DFT results

formula; symmetry; case; functional; energy relative to the unstrained cell [meV/atom]; uniaxial stress, positive in tension [GPa]
Ba2CaWO6; C2/m; +2% uniaxial strain along [001], other dimensions held; rev-vdW-DF2; 3.796; 3.916